Computed values

compound  space group  case  theory  remark  result
BaSrBi4O12  C2/m  -  vdW-DF  doubtful  hole eff. mass (directional harmonic avg.) 4.187 mₑ
Cd$_{7}$ZnSe$_{5}$Te$_{3}$  P3m1, No. 156  neutral oxygen interstitial defect, 48-atom supercell, elemental reference states  DFT (r2SCAN)  -  formation enthalpy -0.13 eV
anti-B-sesquioxide-type Mg3N2  C2/m  (001) surface, 10.6 Å film  PET-OMAD-S (machine-learned potential)  -  γ$_{surf}$ 2.29 J/m²
CdHg7S3Te5  P1  P substituting for Te (site 1 of 5), 1 in 10  DFT (r2SCAN)  -  cell length a 4.418 angstrom; unit-cell parameter b 7.707 angstrom; lattice parameter c 15.37 angstrom; average of the 4 shortest interatomic distances from the doping site 2.462 angstrom; relative change in volume per atom -2.438 %
HfNb5C4  C2/m  (100) surface, 6.6 Å film  DFT-PBEsol  doubtful  density of states within about 0.2 eV of the Fermi energy 0.930 states/eV per atom
AsP  -  germanium substitutional on arsenic in a sheet, Ge doping level: 12.5%  HSEsol  doubtful  calculated largest spacing between adjacent energy levels near the Fermi level 1.108 eV
NbMo$_{3}$Ir$_{6}$Co$_{6}$  Imm2, No. 44  -  DFT (r2SCAN)  -  average distance between Nb and its 12 nearest neighbours 2.692 angstrom
PtNi2Cu3Al6  I4mm  -  HSE12s  -  C$_{33}$ 191.3 GPa; C$_{44}$ 102.0 GPa; Poisson's ratio (Voigt–Reuss–Hill average) 0.298
MgSc2Sn2  P4/mbm  -  DFT (r2SCAN)  -  cell length a 7.444 angstrom; lattice parameter c 4.211 angstrom; ρ 5.004 g/cc; average nearest-neighbor distance 2.878 angstrom; average distance between Sn and its 9 nearest neighbours 2.995 angstrom
Zr3Au2Zn4  -  (001) film, about 14 Å thick ({10-11} on the underlying hexagonal axes), with Cu for the outermost Zn  hybrid DFT (HSE06)  -  calculated electronic band gap 0.00 eV
MoPt$_{3}$  Pmmm, No. 47  (110) slab, film thickness 4.5 Å  DFT-PBEsol  -  density of states within about 0.2 eV of the Fermi energy 0.957 states/eV per atom
Ta$_{3}$W$_{2}$Ru  P4/mmm, No. 123  (110) slab, film thickness 9.0 Å  vdW-DF2  doubtful: it includes the strain energy of another functional's geometry  γ$_{surf}$ 2.32 J/m²
La$_{3}$CdO$_{4}$  Pm$\bar{3}$m, No. 221  phosphorus substitutional on oxygen (next to 6 La), P doping level: 6.25%  DFT (r2SCAN)  -  density of states within about 0.4 eV of the Fermi energy 0.364 states/eV per atom
BiSbTe3  Pmn21  sheet, 2 layers  TM  -  calculated electronic band gap 0.74 eV
BaTiO$_{3}$  C222$_{1}$, No. 20  molybdenum substitutional on titanium (site 1 of 2), 1 in every 6 substituted  DFT (r2SCAN)  -  net magnetic moment of the simulation cell (spin only) 2 μB
Co$_{2}$AgAl  P$\bar{6}$m2, No. 187  (11$\bar{2}$0) slab, film thickness 6.7 Å  DFT (r2SCAN)  -  net spin moment 0.88 Bohr magnetons per atom
ordered PtS$_{0.75}$Te$_{1.25}$  P3m1, No. 156  selenium substitutional on tellurium (site 2 of 5), 1 in every 20 substituted  optB88-vdW  -  density of states within about 0.4 eV of the Fermi energy 0.358 states/eV per atom
Sr$_{2}$Ti$_{2}$As$_{2}$OF$_{2}$  I4/mmm, No. 139  (100) slab, film thickness 8.0 Å  MS0  -  E$_{vac}$ − E$_{CBM}$ 2.41 eV
Yb$_{3}$InC  Pm$\bar{3}$m, No. 221  germanium substitutional on carbon, 1 in every 7 substituted  DFT-PBEsol  -  density of states within about 0.4 eV of the Fermi energy 5.506 states/eV per atom
Mn$_{4}$SnO$_{8}$  C2/m, No. 12  neutral missing oxygen atom (site 3 of 3), supercell of 26 atoms  DFT (r2SCAN)  not the ground state  net magnetic moment of the simulation cell (spin only) 32 μB; maximum site-projected spin moment 3.939 μB
CaAuZnGa$_{2}$  Imm2, No. 44  neutral calcium on the gallium site (4-fold site), 25-atom supercell, elemental reference states  SevenNet-l3i5 (machine-learned potential)  -  formation enthalpy 0.40 eV
Cd3HgS3Se  Amm2  neutral Cd-on-Hg antisite, 32-atom cell, from the pure elements  DFT (LDA)  doubtful: it includes the strain energy of another functional's geometry  formation enthalpy -0.79 eV
ordered Hg$_{0.25}$Zn$_{0.75}$S  P3m1, No. 156  (11$\bar{2}$0) slab, film thickness 3.9 Å  DFT (LDA)  doubtful: it includes the strain energy of another functional's geometry  γ$_{surf}$ 0.40 J/m²
Ta$_{2}$Co$_{3}$  Fdd2, No. 43  -  PET-OMat-S (machine-learned potential)  -  modulus of rigidity (Hill average) 62.42 GPa; polycrystalline Young's modulus (Hill) 171.1 GPa; Poisson's ratio (Voigt–Reuss–Hill average) 0.370; v$_{L}$ (polycrystal) 4.771 km s⁻¹; transverse acoustic velocity v$_{T}$ in polycrystalline form 2.165 km s⁻¹; elastic Debye temperature θ$_{D}$ 305.7 K